{"formula": "Pd₂Al", "sg": "Pnma", "case": "(100) facet, thickness t = 5.4 Å", "xc": "r2SCAN", "surface energy γ [J/m2]": 1.77}
{"formula": "GaAlTe3", "sg": "Cc", "case": "(010) surface, 18.9 Å film", "xc": "LDA", "remark": "doubtful: it includes the strain energy of another functional's geometry", "surface energy γ [J/m2]": 0.43}
{"formula": "Co₄PdNi₃", "sg": "C2/m", "case": "(010) facet, thickness t = 3.8 Å", "xc": "PET-OMat-S (machine-learned potential)", "surface energy γ [J/m2]": 2.22}
{"formula": "Ga2AlAs3", "sg": "Cc", "case": "(010) surface, 6.9 Å film", "xc": "r2SCAN+D3(BJ)+SOC", "remark": "doubtful: it includes the strain energy of another functional's geometry", "surface energy γ [J/m2]": 0.78}
{"formula": "MgNiIn", "sg": "Pnma", "case": "(100) facet, thickness t = 17.0 Å", "xc": "LDA", "remark": "doubtful: it includes the strain energy of another functional's geometry", "surface energy γ [J/m2]": 1.40}
{"formula": "BaAl₂S₄", "sg": "I422", "case": "(100) facet, thickness t = 11.5 Å", "xc": "BEEF-vdW", "remark": "doubtful: it includes the strain energy of another functional's geometry", "surface energy γ [J/m2]": 0.29}
{"formula": "BaAu₂SnSb", "sg": "I4̄m2", "case": "(100) facet, thickness t = 7.1 Å", "xc": "HSE06", "remark": "doubtful: it includes the strain energy of another functional's geometry", "surface energy γ [J/m2]": 0.62}
{"formula": "TiCoSn", "sg": "Pnma", "case": "(010) facet, thickness t = 8.1 Å", "xc": "HSE06", "remark": "doubtful: it includes the strain energy of another functional's geometry", "surface energy γ [J/m2]": 1.85}